| formula | space group | case | method | remark | result |
|---|---|---|---|---|---|
| a 3-layer stack of MoSe2 in AbA BcB CaC stacking | - | sites lettered from the bottom, anions in capitals, doped by two symmetric gates, carriers at 300 K, atoms held fixed, steps are vacuum above minus below, each extrapolated to the plane midway between the outermost atoms | LDA | the same calculation in r2SCAN+rVV10 missed its lab check | electrostatic potential step Δφ at a 2D electron density of 3×10¹³ cm⁻² -67.7 mV |
| wurtzite AlN | P63mc | C on N's site next to Li on Al's site, in its lowest form at each charge | HSE | not checked against measurements | defect relaxation volume in charge state -1 at E_F = E_VBM 6.5 Å^3; defect relaxation volume in charge state -1 at E_F = E_CBM -0.5 Å^3; slope of defect formation energy vs. (001) biaxial tensile strain, charge state -1, Fermi level at VBM -346 meV/%; strain coefficient of the formation energy for uniaxial stress along [100], tension positive, charge state q = -1, E_F = VBM -123 meV/% |
| adjacent S vacancies in the same plane of free-standing monolayer 1T-SnS2 | - | - | r2SCAN+rVV10 | the same atoms are lower as another defect; such values missed their lab check | transition level ε(+1/0) measured from the VBM 1.22 eV; donor ionization energy (+1/0) 0.73 eV; (+1/0) charge transition level relative to the vacuum level -5.89 eV; acceptor ionization energy (0/-1) 2.11 eV; transition level ε(0/-1) measured down from the CBM -0.16 eV; (0/-1) charge transition level relative to the vacuum level -5.00 eV |
| dissociation of an isolated Si(CF3)Cl3 molecule into Si(CF3)Cl2 and Cl⁻ upon capture of a free electron | - | - | B2GP-PLYP-D3(BJ)//ωB97X-D3(BJ) | not checked against measurements | E_th (thermochemical, 0 K) 1.16 eV |
| bixbyite Y2O3 | - | Cu on the Y site, at the 8a Wyckoff position with 6 O nearest neighbours, average distance 2.28 Å | DD-RSH-CAM | a further charge may be stable; this method missed its lab check | q_max (stable charge states) 2 e; lowest stable charge state -2 e |
| Ru(cyclo[CCHCHCHCH])Cp adsorbed on Ru(0001) | - | - | rev-vdW-DF2 | - | Bader net charge Q_ads -0.26 e; adsorption-induced work function change at a coverage of one adsorbate per 1.59 nm² -0.98 eV; highest harmonic wavenumber of the adsorbate 3157 cm-1 |
| gas-phase dissociation AlCl3(NCMe) → AlCl2(NCMe) + Cl | - | NCMe: acetonitrile | PBE0-D3(BJ)//ωB97X-D3(BJ) | not checked against measurements | BDE(0 K) 5.17 eV |
| inward migration of nitrogen at the Al/Sc-terminated (111) surface of Al3Sc | - | 1.1 N/nm², most stable site at depth ≤ 2.15 Å → most stable site at 2.15–4.3 Å depth | BEEF-vdW + harmonic transition-state theory on rescaled rev-vdW-DF2 geometries and vibrations | not checked against measurements | log10 k (k in s⁻¹) at 200 °C -1.2; log10 k (k in s⁻¹) at 300 °C 1.3; log10 k (k in s⁻¹) at 400 °C 3.0 |
| dissociation of adsorbed CH4 into adsorbed CH3 and H on CH-precovered Rh(111) (4.0 CH per nm²) | - | supercell area of 1.01 nm² | rev-vdW-DF2 | not checked against measurements | ΔE_rxn (species adsorbed separately) 0.11 eV |
| α-cristobalite SiO2(101) surface with 4.9 single silanol groups/nm² | - | reaction O-SiHMe2* + H → O-SiMe2* + H2 (hydrogen abstraction by a radical; following O-H* + SiH2Me2 → O-SiHMe2* + H2; the grafted Si is bonded to one O of the surface), cell area 1.63 nm² | HSE06-D3(BJ)//r2SCAN+rVV10 | - | calculated E_gap (thin slab, incl. surface states, before reaction) 7.05 eV; energy of the slab's highest occupied state with respect to vacuum prior to reaction -8.27 eV; vacuum-referenced LUMO level of the slab prior to the reaction -1.22 eV; calculated thin-slab band gap including surface states after the reaction and removal of any gaseous product 3.01 eV; post-reaction HOMO level of the slab relative to E_vac (any gaseous by-product removed) -5.34 eV; lowest unoccupied orbital energy of the slab on the vacuum scale after the step, once any gaseous product has left -2.33 eV |
| SrF2(111) | - | reaction Sr* + F* + Si(CH3)3(OCH3)(g) → Sr(OCH3)* + SiF(CH3)3(g) at a top Sr atom (originally bonded to 7 F), 1.29 nm² cell | HSE06-D3(BJ)//r2SCAN+rVV10 | not checked against measurements | reaction energy of ligand uptake 0.28 eV |
| Si(100)-(2×1) passivated with one H per dimer atom, in which 0.8 H/nm² have been swapped for Br | - | reaction H(surface) + 1/2 Br2(g) → Br(surface) + 1/2 H2(g), 1.18 nm² supercell | RPBE//r2SCAN+rVV10 | r2SCAN+rVV10 missed its lab check on metals | mean reaction energy between zero coverage and this coverage -1.17 eV |